Computed values

Calculations on β-tungsten silicide (+2% (11-20) biaxial strain) with DFT (PBEsol) yield a lowest optical phonon at the zone centre (negative if imaginary) of 142.5 cm⁻¹. Calculations on demicheleite-(Cl) (BiSCl) (space group Pnma) (+3% biaxial strain in the (001) plane) with PBE+D3(BJ) yield a lowest optical phonon at the zone centre (negative if imaginary) of 19.44 cm⁻¹, a mean electronic relative permittivity of 7.556 and a long-wavelength refractive index (mean over directions) of 2.749. With PET-OMat-S (machine-learned potential), we obtain for rock-salt TaC (space group Fm-3m) (-3% biaxial strain in the (001) plane, other dimensions held) a lowest optical phonon at the zone centre (negative if imaginary) of 491.1 cm⁻¹. Calculations on CdI2-type MgBr2 (space group P-3m1) (+0.5% biaxial strain in the (0001) plane) with PBE+D3(BJ) yield a lowest optical phonon at the zone centre (negative if imaginary) of 93.45 cm⁻¹, a mean electronic relative permittivity of 3.421 and a long-wavelength refractive index (mean over directions) of 1.850. With DFT (PBEsol), we obtain for NbZr$_{3}$O$_{8}$ (space group Pmmm) a lowest optical phonon at the zone centre (negative if imaginary) of -172.5 cm⁻¹. With r2SCAN meta-GGA, we obtain for AuAlGa (space group F-43m) a lowest optical phonon at the zone centre (negative if imaginary) of 158.8 cm⁻¹. Calculations on wurtzite gallium monoarsenide (space group P6$_{3}$mc) (+1.5% strain along the [0001] axis, no transverse cell relaxation) with GFN1-xTB (tight binding) yield a lowest optical phonon at the zone centre (negative if imaginary) of 48.77 cm⁻¹. Calculations on gallium mononitride (space group R-3m) with MACE-MPA-0 (machine-learned potential) yield a lowest optical phonon at the zone centre (negative if imaginary) of 85.42 cm⁻¹. With WC, we obtain for a sheet of HfSSe a lowest optical phonon at the zone centre (negative if imaginary) of 106.5 cm⁻¹. With DFT (PBEsol), we obtain for Hf$_{2}$Au (space group I4/mmm) ((001) in-plane biaxial strain of +1.5%, no out-of-plane cell relaxation) a lowest optical phonon at the zone centre (negative if imaginary) of 74.15 cm⁻¹. With PBE+D3(BJ), we obtain for rhombohedral diantimony triselenide (space group R-3m) a lowest optical phonon at the zone centre (negative if imaginary) of 55.06 cm⁻¹. Calculations on Fe$_{2}$CoMn$_{2}$ (space group I4mm) with PET-OMat-S (machine-learned potential) yield a lowest optical phonon at the zone centre (negative if imaginary) of 162.3 cm⁻¹. Calculations on AuBiAsI (space group R3m) with PBE+D3(BJ) yield a lowest optical phonon at the zone centre (negative if imaginary) of 10.97 cm⁻¹. Calculations on 3R-tungsten(IV) sulfide (space group R3m) ([1-100], [0001] shear strain component = +2.4%) with PBE+D3(BJ) yield a lowest optical phonon at the zone centre (negative if imaginary) of 295.1 cm⁻¹. Calculations on ZrSi$_{3}$O$_{8}$ (space group Cmmm) with DFT (PBEsol) yield a lowest optical phonon at the zone centre (negative if imaginary) of -79.34 cm⁻¹. With r2SCAN meta-GGA, we obtain for Hg$_{2}$STe (space group P4/mmm) a lowest optical phonon at the zone centre (negative if imaginary) of -30.73 cm⁻¹. With SevenNet-0+D3(BJ) (machine-learned potential), we obtain for Ga2TeSe (space group R3m) (at 8 GPa) a lowest optical phonon at the zone centre (negative if imaginary) of 34.07 cm⁻¹. With PET-OMat-S (machine-learned potential), we obtain for GeBi$_{2}$SeTe$_{3}$ (space group Imm2) a lowest optical phonon at the zone centre (negative if imaginary) of -99.53 cm⁻¹. With DFT (PBEsol), we obtain for CsRbClI (space group P4mm) (-1.2% (001) biaxial strain) a lowest optical phonon at the zone centre (negative if imaginary) of 24.28 cm⁻¹, a mean electronic relative permittivity of 2.621, a long-wavelength refractive index (mean over directions) of 1.619 and a birefringence (extraordinary less ordinary index) of -0.019. With DFT (PBE), we obtain for lanthanum lutetium oxide (space group P3m1) a lowest optical phonon at the zone centre (negative if imaginary) of 95.53 cm⁻¹. With MACE-MPA-0 (machine-learned potential), we obtain for GeCSi$_{2}$O$_{8}$ (space group C2) a lowest optical phonon at the zone centre (negative if imaginary) of 67.24 cm⁻¹. With r2SCAN meta-GGA, we obtain for BaPd$_{2}$Sb$_{2}$ (space group P4/mmm) a lowest optical phonon at the zone centre (negative if imaginary) of 46.72 cm⁻¹. Calculations on hexagonal-diamond Ge (space group P63/mmc) with revPBE yield a lowest optical phonon at the zone centre (negative if imaginary) of 51.77 cm⁻¹. With MACE-MPA-0 (machine-learned potential), we obtain for Cd5MnSe2Te4 (space group Cm) a lowest optical phonon at the zone centre (negative if imaginary) of 32.75 cm⁻¹.